Simulation summary

We ran RPBE on rescaled r²SCAN geometries on (100) cleavage through a layer of substitutional Ga on Mo sites in molybdenum (space group #229) (2.52 Ga atoms/nm² (1 per 4 primitive surface cells), charge-neutral supercell, cleaved between atomic layers 1.58 Å apart) (remark: the same calculation in r2SCAN missed its lab check; may be of another magnetic state) and found that its change in relaxed work of separation per Ga atom (bulk-to-surface segregation energy, negative if embrittling) is -1.77 eV and its relative change in relaxed W_sep vs. the pure crystal is -11.8 %.